DFT results

crystal & space group & system & functional & theoretical bandgap energy [eV] \\
\hline
Zn2GaPN4 & I-4 & +3% biaxial strain in the (001) plane & HSE & 3.6 \\